According to harmonic transition-state theory on rev-vdW-DF2, the AlCl₃* → AlCl₂* + Cl* reaction on dmap-precovered (2.4 dmap/nm²) NiAl(110) with Al/Ni termination (1.64 nm² cell, dmap: 1-dimethylamino-2-propoxide) (remark: this method missed its lab check on clean surfaces' barriers; the layer has a lower arrangement that the search missed; the saddle has no imaginary mode on a rigid slab; the layer rearranges into a higher form than its reference, and a lower one may exist; may be too fast, as any rise to the separated fragments isn't counted) has a decadic logarithm of the forward rate coefficient in s⁻¹ at 200 °C of 11.9, a decadic logarithm of the forward rate coefficient in s⁻¹ at 300 °C of 12.0 and a decadic logarithm of the forward rate coefficient in s⁻¹ at 400 °C of 12.1. At the harmonic transition-state theory on r²SCAN+rVV10//rev-vdW-DF2 level, SiF₂CH₃(ads) → CH₃(ads) + SiF₂(ads) on NiSi(010) (Ni–Si termination, axis order b < a < c) (remark: the same calculation in rev-vdW-DF2 missed its lab check on barriers) shows a decadic logarithm of the forward rate coefficient in s⁻¹ at 200 °C of 3.1, a decadic logarithm of the forward rate coefficient in s⁻¹ at 300 °C of 4.7, a decadic logarithm of the forward rate coefficient in s⁻¹ at 400 °C of 5.8 and a log₁₀(k_−1/s⁻¹), reverse step, per site with θ = 1 for each reacting adsorbate, T = 300 °C of 0.7. According to harmonic transition-state theory on optB88-vdW//rev-vdW-DF2, HCOOH* → HCOO* + H* on Ru(0001) at a precoverage of 1.3 COD per nm² (1.59 nm² cell, cod: 1,5-cyclooctadiene) (remark: the same calculation in rev-vdW-DF2 missed its lab check on clean surfaces' barriers) has a decadic logarithm of the forward rate coefficient in s⁻¹ at 200 °C of 12.2, a decadic logarithm of the forward rate coefficient in s⁻¹ at 300 °C of 12.4, a decadic logarithm of the forward rate coefficient in s⁻¹ at 400 °C of 12.5 and a log₁₀(k_−1/s⁻¹), reverse step, per site with θ = 1 for each reacting adsorbate, T = 300 °C of 2.4. At the harmonic transition-state theory on RPBE//rev-vdW-DF2 level, CH₂CHC_ads → CHCHC_ads + H_ads on aluminum-terminated Ni₂Al₃(101̄1) shows a decadic logarithm of the forward rate coefficient in s⁻¹ at 200 °C of 3.0, a decadic logarithm of the forward rate coefficient in s⁻¹ at 300 °C of 4.8, a decadic logarithm of the forward rate coefficient in s⁻¹ at 400 °C of 6.1 and a log₁₀(k_−1/s⁻¹), reverse step, per site with θ = 1 for each reacting adsorbate, T = 300 °C of 3.8. At the harmonic transition-state theory on RPBE//rev-vdW-DF2 level, the surface step CC(O)CCHO* + O* → CC(O)CCO* + OH* on the (100) face of iridium (remark: a much lower path may exist) shows a log10 of the forward rate constant in s⁻¹ at 200 °C, per site at unit coverages of 2.5, a log10 of the forward rate constant in s⁻¹ at 300 °C, per site at unit coverages of 4.5, a log10 of the forward rate constant in s⁻¹ at 400 °C, per site at unit coverages of 5.9 and a log₁₀(k_−1/s⁻¹), reverse step, per site with θ = 1 for each reacting adsorbate, T = 300 °C of 1.9. According to harmonic transition-state theory on r²SCAN+rVV10//rev-vdW-DF2, the surface step Rh(CH₂CHCH₂)* + O* → Rh(CH₂CHCH)* + OH* on the (100) face of rhodium (remark: the same calculation in rev-vdW-DF2 missed its lab check on barriers) has a log10 of the forward rate constant in s⁻¹ at 200 °C, per site at unit coverages of 3.0, a log10 of the forward rate constant in s⁻¹ at 300 °C, per site at unit coverages of 4.6, a log10 of the forward rate constant in s⁻¹ at 400 °C, per site at unit coverages of 5.7 and a log₁₀(k_−1/s⁻¹), reverse step, per site with θ = 1 for each reacting adsorbate, T = 300 °C of 3.9. At the harmonic transition-state theory on RPBE//rev-vdW-DF2 level, the reaction Mo(CH2CHCH2)Cp(CO)2* → MoCp(CO)2* + CH2CHCH2* on Mo(111) (remark: the barrier may be far too high, as the path may not begin at the reactant's lowest pose) shows a decadic logarithm of the forward rate coefficient in s⁻¹ at 200 °C of 3.5, a decadic logarithm of the forward rate coefficient in s⁻¹ at 300 °C of 5.4, a decadic logarithm of the forward rate coefficient in s⁻¹ at 400 °C of 6.9 and a log₁₀(k_−1/s⁻¹), reverse step, per site with θ = 1 for each reacting adsorbate, T = 300 °C of -0.5. According to harmonic transition-state theory on RPBE//rev-vdW-DF2, the reaction Pt(CH2CHCH2)2* → Pt(CH2CHCH2)* + CH2CHCH2* on Si-terminated PtSi(011) (axes b < a < c) precovered with 5.7 Cl per nm² (1.58 nm² cell) (remark: the saddle is mainly another motion than the bond's breaking; may be too fast, as any rise to the separated fragments isn't counted; the reactant is unbound in this method, so this means little) has a decadic logarithm of the forward rate coefficient in s⁻¹ at 200 °C of 12.3, a decadic logarithm of the forward rate coefficient in s⁻¹ at 300 °C of 12.5 and a decadic logarithm of the forward rate coefficient in s⁻¹ at 400 °C of 12.6. At the harmonic transition-state theory on optB88-vdW//rev-vdW-DF2 level, the reaction Mo(CO)6* → Mo(CO)5* + CO* on Si-terminated Mo5Si3(110) (remark: the same calculation in rev-vdW-DF2 missed its lab check on barriers) shows a decadic logarithm of the forward rate coefficient in s⁻¹ at 200 °C of 6.1, a decadic logarithm of the forward rate coefficient in s⁻¹ at 300 °C of 7.1, a decadic logarithm of the forward rate coefficient in s⁻¹ at 400 °C of 7.8 and a log10 of the reaction probability per gas-surface collision at 300 °C of -5.3. At the harmonic transition-state theory on optB88-vdW//rev-vdW-DF2 level, bond scission in adsorbed SiCl₂OCH(CH₃)₂ yielding SiClOCH(CH₃)₂* + Cl* on the Si/Ti-terminated (131) plane of the C54 polymorph of TiSi₂ (Miller indices for a < b < c) (remark: the same calculation in rev-vdW-DF2 missed its lab check on barriers) shows a decadic logarithm of the forward rate coefficient in s⁻¹ at 200 °C of 12.6, a decadic logarithm of the forward rate coefficient in s⁻¹ at 300 °C of 12.6, a decadic logarithm of the forward rate coefficient in s⁻¹ at 400 °C of 12.6 and a log₁₀(k_−1/s⁻¹), reverse step, per site with θ = 1 for each reacting adsorbate, T = 300 °C of 4.8. At the harmonic transition-state theory on RPBE//rev-vdW-DF2 level, the reaction SiH2I2* → SiH2I* + I* on Si-terminated tetragonal MoSi2(112) precovered with 1.8 C6H6 per nm² (1.65 nm² cell) (remark: the reactant is unbound in this method, so this means little) shows a decadic logarithm of the forward rate coefficient in s⁻¹ at 200 °C of 9.9, a decadic logarithm of the forward rate coefficient in s⁻¹ at 300 °C of 10.3 and a decadic logarithm of the forward rate coefficient in s⁻¹ at 400 °C of 10.6. At the harmonic transition-state theory on rev-vdW-DF2 level, the reaction CH3CCH3* → CH3CCH2* + H* on Al/Cu-terminated θ-CuAl2(101) (remark: this method missed its lab check on barriers) shows a decadic logarithm of the forward rate coefficient in s⁻¹ at 200 °C of 3.7, a decadic logarithm of the forward rate coefficient in s⁻¹ at 300 °C of 5.3, a decadic logarithm of the forward rate coefficient in s⁻¹ at 400 °C of 6.4 and a log₁₀(k_−1/s⁻¹), reverse step, per site with θ = 1 for each reacting adsorbate, T = 300 °C of 3.5. According to harmonic transition-state theory on rev-vdW-DF2, the reaction Hf(CH3O)(MeCp)2(CH3)* → Hf(CH3O)(MeCp)2(CH2)* + H* on Hf/N-terminated HfN(100) (remark: this method missed its lab check on barriers) has a decadic logarithm of the forward rate coefficient in s⁻¹ at 200 °C of 2.5, a decadic logarithm of the forward rate coefficient in s⁻¹ at 300 °C of 4.3, a decadic logarithm of the forward rate coefficient in s⁻¹ at 400 °C of 5.6, a log₁₀(k_−1/s⁻¹), reverse step, per site with θ = 1 for each reacting adsorbate, T = 300 °C of 5.8 and a log10 of the reaction probability per gas-surface collision at 300 °C of 0.0. At the harmonic transition-state theory on r²SCAN+rVV10//rev-vdW-DF2 level, the reaction Cu(CF2C(O)CHC(CF3)O)(cod)* → Cu(CF2C(O)CHC(CF3)O)* + cod* on Al/Cu-terminated η2-CuAl(001) (axes b < c < a) (cod: 1,5-cyclooctadiene) (remark: the same calculation in rev-vdW-DF2 missed its lab check on barriers; only an estimate, as no saddle converged) shows a decadic logarithm of the forward rate coefficient in s⁻¹ at 200 °C of 3.3, a decadic logarithm of the forward rate coefficient in s⁻¹ at 300 °C of 5.0, a decadic logarithm of the forward rate coefficient in s⁻¹ at 400 °C of 6.2 and a log₁₀(k_−1/s⁻¹), reverse step, per site with θ = 1 for each reacting adsorbate, T = 300 °C of 2.2.